Computed values

formula, system, functional, remark, result
CH3C overlayer on Mo(321), surface cell area 1.11 nm², RPBE//rev-vdW-DF2, at best metastable in rev-vdW-DF2, "integral formation energy per adsorbate at 12.6 nm⁻², CH4(g)/H2(g) references 2.90 eV"
an adlayer of NH2 on Al/Ni-terminated NiAl(110), 0.94 nm² cell, RPBE//rev-vdW-DF2, not checked against measurements; the surface itself rearranges, "integral formation energy per adsorbate at 10.7 nm⁻², NH3(g)/H2(g) references 0.24 eV; integral formation energy per adsorbate at 12.8 nm⁻², NH3(g)/H2(g) references 0.36 eV"
"CH3C-covered Ni-terminated δ-Ni2Si(100), indexed with b < a < c", surface cell area 1.05 nm², rev-vdW-DF2, not checked against measurements; the surface itself rearranges; lies above a mixture of thinner and denser layers in rev-vdW-DF2, "integral formation energy per adsorbate at 5.7 nm⁻², CH4(g)/H2(g) references 2.40 eV"
surface-bound N(CH3)2 on the mixed Ni/Si-terminated (111) plane of NiSi, surface cell area 1.16 nm², optB88-vdW//rev-vdW-DF2, "not checked against measurements; the surface itself rearranges; a forced packing, past saturation", "Ē_f per adsorbate (θ = 6.0 nm⁻², zero of energy: CH4(g), NH3(g), H2(g)) 1.47 eV; Ē_f per adsorbate (θ = 6.9 nm⁻², zero of energy: CH4(g), NH3(g), H2(g)) 1.97 eV"
"C/MoSi2(10-11) (atomic adlayer, Si-terminated hexagonal-phase substrate)", surface cell area 1.07 nm², rev-vdW-DF2, not checked against measurements; the surface itself rearranges; lies above a mixture of thinner and denser layers in rev-vdW-DF2, "integral formation energy per adsorbate at 9.4 nm⁻², CH4(g)/H2(g) references 2.20 eV"
surface-bound Al(CH3) on the mixed Al/Rh-terminated (110) plane of RhAl, surface cell area 1.01 nm², r²SCAN+rVV10//rev-vdW-DF2, not checked against measurements, "mean energy of formation per adsorbate from Al(s), CH4(g) and H2(g) at 8.9 per nm² -0.52 eV"
surface-bound CH3C on the mixed Co/Si-terminated (110) plane of CoSi2, surface cell area 1.21 nm², RPBE//rev-vdW-DF2, not checked against measurements; the surface itself rearranges, "integral formation energy per adsorbate at 8.2 nm⁻², CH4(g)/H2(g) references 2.77 eV; integral formation energy per adsorbate at 9.9 nm⁻², CH4(g)/H2(g) references 3.06 eV"
NH adlayer on Si-terminated C54-TiSi2(111), surface cell area 1.36 nm², optB88-vdW//rev-vdW-DF2, "not checked against measurements; the surface itself rearranges; a forced packing, past saturation", "integral formation energy per adsorbate at 16.9 nm⁻², NH3(g)/H2(g) references -0.35 eV"
an adlayer of N(CH3)2 on Si-terminated IrSi(011) (axes b < a < c), 1.57 nm² cell, r²SCAN+rVV10//rev-vdW-DF2, not checked against measurements, "Ē_f per adsorbate (θ = 0.6 nm⁻², zero of energy: CH4(g), NH3(g), H2(g)) 0.83 eV; Ē_f per adsorbate (θ = 1.3 nm⁻², zero of energy: CH4(g), NH3(g), H2(g)) 0.85 eV; Ē_f per adsorbate (θ = 1.9 nm⁻², zero of energy: CH4(g), NH3(g), H2(g)) 0.84 eV; Ē_f per adsorbate (θ = 2.5 nm⁻², zero of energy: CH4(g), NH3(g), H2(g)) 0.84 eV; Ē_f per adsorbate (θ = 3.2 nm⁻², zero of energy: CH4(g), NH3(g), H2(g)) 0.85 eV; Ē_f per adsorbate (θ = 3.8 nm⁻², zero of energy: CH4(g), NH3(g), H2(g)) 0.87 eV"
F adlayer on CsCl-type RuSi (110) with a mixed Ru–Si termination, surface cell area 0.97 nm², optB88-vdW//rev-vdW-DF2, "not checked against measurements; the surface itself rearranges; may be far too high, as forms that rebuild the surface were set aside", "adsorbate formation energy averaged over the layer, 16.5 nm⁻², with the chemical potential set by F2(g) -3.39 eV"
Al(CH3) adlayer on Al-terminated Al3Ta(110), surface cell area 1.4 nm², optB88-vdW//rev-vdW-DF2, not checked against measurements, "mean energy of formation per adsorbate from Al(s), CH4(g) and H2(g) at 12.2 per nm² 0.64 eV"
(CH3)3CN adlayer on Si-terminated NbSi2(10-12), surface cell area 1.53 nm², rev-vdW-DF2, "not checked against measurements; the surface itself rearranges; at best metastable in rev-vdW-DF2; may be far too high, as forms that rebuild the surface were set aside", "Ē_f per adsorbate (θ = 5.2 nm⁻², zero of energy: CH4(g), NH3(g), H2(g)) 3.64 eV"
OH-covered Si-terminated TiSi(210) surface (cell axes b < c < a), surface cell area 0.97 nm², rev-vdW-DF2, not checked against measurements; the surface itself rearranges, "integral formation energy per adsorbate at 16.4 nm⁻², H2O(g)/H2(g) references -0.88 eV"
an adlayer of OH on Si-terminated PtSi(011) (axes b < a < c), 1.58 nm² cell, RPBE//rev-vdW-DF2, not checked against measurements; the surface itself rearranges; lies above a mixture of thinner and denser layers in rev-vdW-DF2, "integral formation energy per adsorbate at 7.6 nm⁻², H2O(g)/H2(g) references -0.81 eV; integral formation energy per adsorbate at 10.1 nm⁻², H2O(g)/H2(g) references -0.60 eV"
acetylacetonate adsorbates on rhodium (211), "1.78 nm² cell, acac: acetylacetonate", optB88-vdW//rev-vdW-DF2, not checked against measurements, "Ē_f per adsorbate (θ = 3.9 nm⁻², zero of energy: CH4(g), H2O(g), H2(g)) 4.36 eV"
an adlayer of CN on Ru(10-15), 1.35 nm² cell, RPBE//rev-vdW-DF2, lies above a mixture of thinner and denser layers in rev-vdW-DF2, "Ē_f per adsorbate (θ = 10.3 nm⁻², zero of energy: CH4(g), NH3(g), H2(g)) 2.76 eV"